DFT-HSE06 predicts that an Al₂Ge₂O₇(010) slab in P2₁/c (4.8 Å thin film) has a VBM depth below vacuum of 8.79 eV.
PBEsol+DMFT gives a VW₂(001) slab in I4/mmm (9.2 Å thin film) a calculated energy gap of 0.00 eV.
DFT-HSE06 gives a MgPb₂SSe₂(100) slab in Imm2 (8.1 Å thin film) an electron affinity χ of 2.99 eV.
DFT-HSE06 gives a Zr₂Pd₂Au(001) slab in Cmcm (7.3 Å thin film) (remark: doubtful: it includes the strain energy of another functional's geometry) a surface energy of 1.52 J/m2.
r2SCAN+D3(BJ)-ATM predicts that Sr₃YZn₄ in P4/mmm has a cell volume per atom of 26.8 Å³ per atom.
r2SCAN+D3(BJ)-ATM predicts that a K₂HOBr(010) slab in P2₁/m (6.3 Å thin film) has a surface energy of 0.37 J/m2.
DFT-r2SCAN predicts that a neutral vacant Ru site (VRu) (next to 2 Mo, 5 Ru, 2 Ta and 4 W) in Ta₂W₂MoRu₅ in P2/m (cell size N_atoms = 30) has a density of states N(E) averaged over approximately EF ± 0.4 eV of 0.570 states/eV per atom.
mBEEF gives an YNiSiN(100) slab in P4/nmm (3.6 Å thin film) a WF of 3.62 eV.
DFT-PBEsol gives the neutral N interstitial (Nᵢ) in MgIrPtZn in F4̄3m (32-atom cell, μi = μi(pure element)) a formation energy of 2.88 eV.
DFT-HSE06 predicts that a ScCoC₂(100) slab in P4/nmm (15.0 Å thin film) has a WF of 3.81 eV.
HSE06+D3(BJ) predicts that VCl₂I in Amm2 has a maximum site-projected spin moment of 1.865 μB.
LC-ωPBE predicts that a Sr substitutional on Zr (SrZr) in orthorhombic CaZrO₃ in Pnma (substitution level 1/8) (remark: doubtful) has a calculated largest gap near EF of 7.768 eV.
r2SCAN+SOC gives the (11-20) surface of TiPd4Al3 in R-3m (4.3 Å film) a WF of 4.67 eV.
PET-MAD-S 1.6 (machine-learned potential) predicts that Sc₄PTeS₂ in Imma has a cell volume per atom of 20.2 Å³ per atom.
PET-MAD-S 1.6 (machine-learned potential) predicts that a rock-salt InAs(110) slab (12.0 Å thin film) has a surface energy of 0.60 J/m2. Experimentally, InAs (F-43m) has a surface energy of 0.43 J/m² (single crystal, (110) face, indentation).
MS2 gives Ca3N2 in P-3m1 a calculated min. direct gap of 2.120 eV. In the lab, Ca3N2 (α, anti-bixbyite, Ia-3) shows a band gap of 1.55 eV.
PET-MAD-S 1.6 (machine-learned potential) predicts that Fr2HCl in R-3m has a cell volume per atom of 37.5 Å³ per atom.
r2SCAN+D4 predicts that the (11-20) surface of SrLaZn2Si2 in P-3m1 (10.5 Å film) has a surface energy of 1.34 J/m2.
DFT-HSE06 predicts that a Pb₂Sn₂SeTe₃(100) slab in C2/m (7.3 Å thin film) has a calculated energy gap of 0.00 eV.
DD-r2SCANH predicts that P substituting for O in AsOF in P21/c (12.5% P) has a calculated energy gap between occupied and unoccupied states of 3.999 eV, a total magnetic moment per cell of 1 μB and a maximum site-projected spin moment of 0.395 μB.
DFT-r2SCAN predicts that P substituting for N in Ta5MoN6 in P-6 (16.7% P) has a density of states N(E) averaged over approximately EF ± 0.4 eV of 0.292 states/eV per atom.
DFT-PBEsol gives Mn₃SnN in Pm3̄m a density of states N(E) averaged over approximately EF ± 0.4 eV of 0.933 states/eV per atom, a spin polarisation near the Fermi level of -20.91 % and a maximum site-projected spin moment of 0.798 μB. In experiments on Mn3SnN (T1 tetragonal (c/a > 1)), the ordered moment is 3.5 μB (for Mn, Mn(III) site, approximate, preliminary data, neutron diffraction).
DFT (LDA) gives a L21 MnRh₂Al(110) slab (8.4 Å thin film) (remark: doubtful: it includes the strain energy of another functional's geometry) a surface energy of 2.63 J/m2.
DFT (LDA) gives neutral As on the Ga site (AsGa) (site 2 of 2) in Ga₂NAs in Pmc2₁ (32-atom cell, μi = μi(pure element)) (remark: doubtful: it includes the strain energy of another functional's geometry) a formation energy of 1.66 eV.